Calculated properties

DFT (r2SCAN) run on rhombohedral germanium monotelluride (space group R3m, no. 160), cleavage along the (0001) plane, polar rhombohedral structure, cut between atomic planes 2.24 Å apart, with Ge outermost on one side and Te on the other (remark: on a k-mesh that may miss the band edges) finished: calculated Eg with the two halves rigidly pulled apart by 1.05 Å = 0.48 eV, calculated Eg with the two halves rigidly pulled apart by 1.4 Å = 0.35 eV, calculated Eg with the two halves rigidly pulled apart by 1.9 Å = 0.22 eV, calculated Eg with the two halves rigidly pulled apart by 2.6 Å = 0.07 eV, calculated Eg with the two halves rigidly pulled apart by 3.6 Å = 0.00 eV
PBEsol on rescaled r2SCAN geometries run on TaC (space group Fm-3m), free-standing 0.6 nm diameter [110] nanowire, 8 atoms per repeat, as Ta4C4 finished: calculated band gap = 0.11 eV